Formula	System	Method	Remark	Mean bond length of N bound to 3 cations (at the surface) [Å]	Mean Bader charge of N bound to 3 cations (at the surface) [e]	Mean bond length of O bound to 3 cations (at the surface) [Å]	Mean Bader charge of O bound to 3 cations (at the surface) [e]
slab model of the monoclinic HfO2 (110) surface (P21/c, free-standing, 8 cation layers)	with 1 × (3 O → 2 N) substitution on each surface per 38 Å² cell	r2SCAN+rVV10	not checked against measurements	2.14	-1.75	2.10	-1.31